Computed values

HfZrAg (I4mm, No. 107), (110) surface, 9.0 Å film / rev-vdW-DF2 / work function Φ: 4.0 eV
Sc2O (I4_1/amd, No. 141), (101) surface, 11.9 Å film / r2SCAN / work function Φ: 3.1 eV
Hf2CoNi6 (C2/m, No. 12), (001) surface, 11.9 Å film / PBEsol / work function Φ: 5.0 eV
SrCaInN (Cmcm, No. 63), (001) surface, 7.4 Å film / r2SCAN / work function Φ: 3.1 eV
NbRu2Fe (P4/mmm, No. 123), (110) surface, 11.0 Å film / HSE06 / work function Φ: 4.6 eV
Sc6Te3SeS2 (C2/m, No. 12), (010) surface, 11.6 Å film / r2SCAN / work function Φ: 3.1 eV
CoSn2, (100) film, about 13 Å thick, with Ge for the outermost Sn / HSE12s / work function Φ: 4.7 eV
ZrRhCuIn, (110)-cut slab, about 9 Å thick, with Au for the outermost Cu / PBEsol / work function Φ: 4.2 eV
YPd2Zn4 (P42/mnm), (100) surface, 3.7 Å film / LDA / work function Φ: 4.1 eV
TiNb2N3 (P-6m2), (11-20) surface, 7.3 Å film / PBEsol / work function Φ: 4.1 eV
Co2Ni3Cu (P-3m1, No. 164), (0001) surface, 6.1 Å film / r2SCAN+rVV10 / work function Φ: 4.8 eV
AsP, neutral vacancy on the As sublattice in a sheet, 32-atom cell / LDA (remark: doubtful: a missing or small moment may come from starting with too little spin, or none) / work function Φ: 5.6 eV